{"formula": "alpha-MnO₂", "xc": "hybrid DFT (HSE06)", "theoretical direct band gap [eV]": 3.10, "expt.": "MnO2 (β, P42/mnm): band gap = 0.26 eV"}
{"formula": "Ba₂GaHP₄O₁₄", "sg": "P1̄", "xc": "hybrid DFT (HSE06)", "theoretical direct band gap [eV]": 7.48, "theoretical band gap in the presence of spin-orbit coupling [eV]": 7.31}
{"formula": "C₂₂H₁₅NOS", "sg": "P1̄", "xc": "hybrid DFT (HSE06)", "theoretical direct band gap [eV]": 2.64, "theoretical band gap in the presence of spin-orbit coupling [eV]": 2.64}
{"formula": "C9H10ClFO2S", "sg": "P-1", "xc": "hybrid DFT (HSE06)", "theoretical direct band gap [eV]": 4.97, "theoretical band gap in the presence of spin-orbit coupling [eV]": 4.91}
{"formula": "Na₂Cr₂SbS₆", "sg": "C2/m", "xc": "hybrid DFT (HSE06)", "theoretical direct band gap [eV]": 2.10, "theoretical band gap in the presence of spin-orbit coupling [eV]": 0.63}
{"formula": "CuP₂TeO₈", "sg": "P2₁/m", "xc": "DFT (r2SCAN)", "theoretical direct band gap [eV]": 1.80, "theoretical band gap in the presence of spin-orbit coupling [eV]": 1.78}
{"formula": "MnAuO₃", "sg": "P2₁/m", "xc": "r2SCAN+U", "theoretical direct band gap [eV]": 1.48, "theoretical band gap in the presence of spin-orbit coupling [eV]": 1.33}
{"formula": "Na₂MoTe₄O₁₂", "sg": "C2/c", "xc": "hybrid DFT (HSE06)", "theoretical direct band gap [eV]": 3.73, "theoretical band gap in the presence of spin-orbit coupling [eV]": 3.67, "theoretical direct band gap with SOC [eV]": 3.72}